YBO3 (Pnma) | r2SCAN | average QTAIM charge of Y: 2.33 e | average QTAIM charge of B: 2.42 e | average QTAIM charge of O: -1.58 e
Y3IrSi3 (C2/m) | r2SCAN | CIE 1976 lightness: 70 | a* coordinate in CIELAB color space: -1 | colour coordinate b*: -1 | CIELAB chroma C*: 1
La2Cu2Si (C2/m) | r2SCAN | Si 3p orbital occupancy per atom: 3.2 | occupied Si 3p band centre relative to E<sub>F</sub>: -2.26 eV
AlLi$_2$MnS$_4$ (P2/m, monoclinic) | r2SCAN shifted to the HSE06 gap | index of refraction at 19° to the a-axis for a wavelength of 589 nm: 2.04 | refractive index n along [010] at λ = 589 nm: 2.78 | refractive index at 39° from [001] at a wavelength of 589 nm: 2.81
PbSn2I6 (R-3m) | r2SCAN+rVV10 | average QTAIM charge of Pb: 0.99 e | average QTAIM charge of Sn: 0.97 e | average QTAIM charge of I: -0.49 e
PdPtGe (F-43m) | r2SCAN | E<sub>form</sub>: -0.44 eV per atom
Ba2SbTeSe5 (Cmc21) | r2SCAN+rVV10 | principal component of the electric field gradient at the antimony site: -11.5 ×10²¹ V/m² | EFG asymmetry parameter η at the Sb site: 0.23 | Sb NQCC (absolute value): 151 MHz | maximum antimony nuclear quadrupole resonance (NQR) frequency: 44.8 MHz | principal component of the electric field gradient at the tellurium site: -72.1 ×10²¹ V/m² | EFG asymmetry parameter η at the Te site: 0.00
V<sub>4</sub>InGeC<sub>2</sub> (P-6m2) | r2SCAN | DOS(E<sub>F</sub>): 0.52 per eV per atom
Ta<sub>2</sub>Fe<sub>3</sub>Ge (P6<sub>3</sub>/mmc) | HSE06 | calculated electronic band gap: 0.00 eV
K<sub>2</sub>PdAt<sub>4</sub> (P4/mmm) | r2SCAN+rVV10 | ΔE<sub>hull</sub>: 60 meV per atom | calculated density: 5.57 g cm⁻³ | formation energy with SOC: -0.762 eV per atom
KAg2OsCl8 (P-1) | HSE06 | calculated electronic band gap: 0.56 eV
Mg<sub>2</sub>Rh<sub>3</sub>Sb (Cmmm) | r2SCAN | abs. cross section per particle volume (small sphere in water, 400–700 nm): 18 μm²/μm³ | abs. cross section per particle volume (small sphere in water, 700–1350 nm): 6.4 μm²/μm³